First-principles data

Q: What does PET-OMAD-S (machine-learned potential) give for O<sub>3</sub>SrZr [Pnma] (+1.2% uniaxial strain along [100])?
A: The total energy per atom referenced to zero strain is 1.215 meV per atom and the stress along the uniaxial loading direction (positive for tension) is 2.401 GPa.